crystal; symmetry; theory; remark; result
Hf3Co2Zn3; P-62m; DFT (r2SCAN); -; "largest atomic moment 0.78 μB; magnetisation 0.00 T; size of the spin polarisation at Fermi level 0.00 %; lead of parallel spins over the best other order -18 meV per magnetic atom"
BiITe/PbFI van der Waals heterostructure; -; r2SCAN+rVV10 with HSE06 band edges; -; electron barrier from the lower sheet into the upper -0.436 eV
LaOI/ZrS₂ van der Waals heterostructure; -; r2SCAN+rVV10; -; "binding energy 11.4 meV/Å²; spacing 3.53 Å; interface dipole -0.106 eV"
Pt₃Ca deposited on a-ZrO₂; -; DFT (r2SCAN); a learned potential made the glass; "work function of the parted electrode 2.85 eV; unrelaxed work of separation 2.39 J/m²"
V/Si(111) contact; -; DFT (r2SCAN); -; interface energy -0.302 J/m²
tetragonal SrHCl(001) on cubic NaBr(100); -; r2SCAN+rVV10; -; "work of separation 0.532 J/m²; shortest distance across 2.67 Å; interface dipole 0.512 eV"
cubic SrTiO₃(100) on an orthorhombic CaSnO₃(010) substrate; -; r2SCAN+rVV10 with HSE06 band edges; -; "valence offset (film less substrate) 0.660 eV; conduction offset (film less substrate) -0.213 eV"
cubic Nb₃Pt(100) on cubic FeNi₃(100); -; r2SCAN+rVV10; -; "work of separation 5.03 J/m²; shortest distance across 2.47 Å; contact potential -0.271 eV"
Hf₄AgZn; P4/mmm, tetragonal; DFT (r2SCAN); -; work of adhesion to MgO(001) by r2SCAN 0.42 J/m²
cubic Na(110) on trigonal Ta₂N(101̄0), coincidence cell 4; -; r2SCAN+rVV10; -; "work of separation 1.45 J/m²; shortest distance across 2.41 Å; contact potential -1.29 eV"
orthorhombic K₂PtS₂(011) on a cubic Si(111) substrate, coincidence cell 2; -; r2SCAN+rVV10 with HSE06 band edges; -; "valence offset (film less substrate) -1.51 eV; conduction offset (film less substrate) -0.223 eV"
F-43m BN(110) on P42/nmc Zn3P2(100), fit 2; -; r2SCAN+rVV10 with HSE06 band edges; -; "valence offset (film less substrate) -2.49 eV; conduction offset (film less substrate) 2.13 eV"
tetragonal ZnSiAs₂(110) with a tetragonal MoSi₂(110) overlayer; -; r2SCAN+rVV10 with HSE06 band edges; this method failed a lab check: a barrier's change between two metals on one substrate; "electron barrier 1.10 eV; hole barrier 0.594 eV"
orthorhombic Ag₂SiO₃(001) on a tetragonal Ba₂ZrS₄(001) substrate; -; r2SCAN+rVV10 with HSE06 band edges; -; "valence offset (film less substrate) -0.469 eV; conduction offset (film less substrate) 0.188 eV"
cubic GaAs(110) on an orthorhombic Sb₂S₃(100) substrate; -; r2SCAN+rVV10 with HSE06 band edges; -; "valence offset (film less substrate) 1.48 eV; conduction offset (film less substrate) 1.00 eV"
cubic Au(100) on tetragonal ZrSiO₄(110); -; r2SCAN+rVV10; -; "shortest distance across 2.37 Å; interface dipole 0.368 eV"
PtTeS/HfNBr van der Waals heterostructure; -; r2SCAN+rVV10; -; "binding energy 14.2 meV/Å²; spacing 3.41 Å; interface dipole 0.160 eV"
tetragonal ZnP₂(001) on hexagonal ZnO(101̄0); -; r2SCAN+rVV10; -; "work of separation 1.37 J/m²; shortest distance across 1.99 Å; interface dipole 0.0417 eV"
La(111) on Ti₂N(101); -; r2SCAN+rVV10; -; "work of separation 2.49 J/m²; work of adhesion (at most twice the metal's surface energy) 1.70 J/m²; contact angle 0 degrees; spacing 2.10 Å"
Al₀.₁₂₅Ga₀.₈₇₅As₀.₈₁₂₅P₀.₁₈₇₅/AlGaAs (Al fraction 0.1875) heterostructure (substrate: GaAs(001)); -; HSE06+SOC; -; "electron barrier from the first layer into the second -0.0396 eV; hole barrier from the first layer into the second -0.0224 eV; calculated first layer's gap 1.60 eV; calculated second layer's gap 1.53 eV"
GaAl₂N₃; Cm, monoclinic; HSE06 with spin-orbit coupling where it matters, over all directions; -; electron effective mass 0.28 electron masses
tetragonal Cu₂ZnSnSe₄(100) on a cubic ZnSe(100) substrate; -; r2SCAN+rVV10 with HSE06 band edges; -; "valence offset (film less substrate) 0.696 eV; conduction offset (film less substrate) -0.882 eV"
LaMoN₃; C2/c, monoclinic; DFT (r2SCAN); -; formation energy -1.10 eV per atom
Fm-3m Au(110) on Ia-3 In2O3(110); -; r2SCAN+rVV10 with HSE06 band edges; this method failed a lab check: a barrier's change between two metals on one substrate; "electron barrier 0.175 eV; hole barrier 2.43 eV"
MnCo; Pm3̄m, cubic; DFT (r2SCAN); -; formation energy -0.12 eV per atom
orthorhombic ZnCl₂(100) on a monoclinic BiVO₄(110) substrate; -; r2SCAN+rVV10 with HSE06 band edges; -; "valence offset (film less substrate) -0.877 eV; conduction offset (film less substrate) 1.55 eV"
orthorhombic Ba₂PdF₆(100) with a hexagonal Sm(0001) overlayer; -; r2SCAN+rVV10 with HSE06 band edges; "this method failed a lab check: a barrier's change between two metals on one substrate; 4f levels left out"; "electron barrier 0.625 eV; hole barrier 3.40 eV"
rhombohedral Ga₂O₃(011̄2) on orthorhombic SrCaGe(001), coincidence cell 2; -; r2SCAN+rVV10; -; "work of separation 1.56 J/m²; shortest distance across 2.29 Å; interface dipole 0.689 eV"
Pbam Ru5Si3(010) on I4/mmm Sr4P2O(110); -; r2SCAN+rVV10 with HSE06 band edges; this method failed a lab check: a barrier's change between two metals on one substrate; "electron barrier 0.888 eV; hole barrier 1.02 eV"
cubic Ag(100) on trigonal Nd₂O₂Se(011̄1), coincidence cell 2; -; r2SCAN+rVV10; -; "shortest distance across 2.42 Å; interface dipole 0.996 eV"
R-3c InF3(10-14) on Ia-3 Y2O3(110); -; r2SCAN+rVV10 with HSE06 band edges; -; "valence offset (film less substrate) -2.67 eV; conduction offset (film less substrate) -1.91 eV"
C2/m As2Te3(100) on R-3m NaRhO2(0001); -; r2SCAN+rVV10; -; "work of separation 0.529 J/m²; shortest distance across 2.96 Å; interface dipole 2.44 eV"